First-principles data

| crystal | symmetry | method | magnetic moment [μ_B/atom] |
|---|---|---|---|
| ordered Hg₀.₅Zn₀.₅S | I4̄2d | r²SCANh | 0.00 |
| (NO₂)BiF₆ | Cmmm | r²SCAN+rVV10 | 0.00 |
| PoSe₃ | P2/m | optB86b-vdW | 0.00 |
| NaAuSn₂Cl₆ | Pa3̄ | r²SCAN | 0.00 |